Simulation summary

| Compound | System | Method | Remark | ¹⁷O QCC (C_Q) [MHz] |
|---|---|---|---|---|
| amorphous Ga-Zn-O with Ga:Zn = 2:1 | O atom (bonded to 1 Ga and 2 Zn at 1.90 to 1.95 Å), defect-free, melt-quenched sample 2 | r2SCAN with semicore states | such values missed their lab check; a learned potential made the glass | 4.08 |